Formula, Space group, System, Theory, Electron effective mass m* [m_0]
β-Cu2HgI4, I-42m, +1.2% uniaxial strain along [110], GFN1-xTB (tight binding), 0.24
WMoTe4, Pmmn, -1.5% uniaxial strain along [001], PBE, 0.53